First-principles data

La2Co3PtAs4 (lanthanum cobalt platinum arsenide) [No. 115], neutral La-on-Co antisite defect (La_Co) (4-fold site), 30-atom cell by r2SCAN => density of states within about 0.4 eV of the Fermi level 0.375 states/eV per atom, spin polarisation near the Fermi level 1.04 %, net spin moment of the cell 2.704 μB, largest spin moment on one atom 1.533 μB
RhCo2 intermetallic [No. 227], neutral Co vacancy (V_Co), 24-atom cell by r2SCAN => density of states within about 0.4 eV of the Fermi level 0.766 states/eV per atom, spin polarisation near the Fermi level -68.09 %, net spin moment of the cell 36.85 μB, largest spin moment on one atom 2.128 μB
Cu2ZnAlTe4 (copper zinc aluminum telluride) [No. 121] by HSEsol => density of states within about 0.4 eV of the Fermi level 0.362 states/eV per atom
Pd2SnSe3 [P-3], neutral Ne interstitial, 36-atom cell by PBEsol => density of states within about 0.4 eV of the Fermi level 0.469 states/eV per atom
Hf2Ge (hafnium germanide) [No. 140], Ni dopant on a Ge site (Ni_Ge), 1 in 8 by PBEsol => density of states within about 0.4 eV of the Fermi level 0.675 states/eV per atom
CrIr7 intermetallic [No. 225], Pd dopant on an Ir site (Pd_Ir) (next to 12 Ir), 1 in 28 by PBEsol => density of states within about 0.4 eV of the Fermi level 0.870 states/eV per atom, spin polarisation near the Fermi level 12.63 %, largest spin moment on one atom 1.837 μB
Ta2Si (tantalum silicide) [No. 140], Ga dopant on a Ta site (Ga_Ta), 1 in 16 by r2SCAN => density of states within about 0.4 eV of the Fermi level 0.510 states/eV per atom
ε-TiO, Gd dopant on a Ti site (Gd_Ti) (6-fold site), 1 in 18 by vdW-DF2 => density of states within about 0.4 eV of the Fermi level 0.166 states/eV per atom, spin polarisation near the Fermi level -2.10 %, net spin moment of the cell 6.905 μB, largest spin moment on one atom 6.698 μB
Ag [No. 225], substitutional Al impurity (Al_Ag), 1 in 27 by vdW-DF3-opt1 (remark: doubtful) => density of states within about 0.4 eV of the Fermi level 0.318 states/eV per atom
Fe7PdB4 (iron palladium boride) [No. 74], middle pair by r2SCAN => density of states within about 0.4 eV of the Fermi level 0.437 states/eV per atom, spin polarisation near the Fermi level -42.02 %, net spin moment of the cell 33.39 μB, largest spin moment on one atom 2.660 μB, interaction energy of the pair (negative for attraction) -0.154 eV
YCu7O12 (yttrium copper oxide) [No. 204] by LDA => density of states within about 0.4 eV of the Fermi level 0.408 states/eV per atom
Pd3Cu5 intermetallic [No. 65], neutral interstitial O (O_i), 32-atom cell by WC => density of states within about 0.4 eV of the Fermi level 0.525 states/eV per atom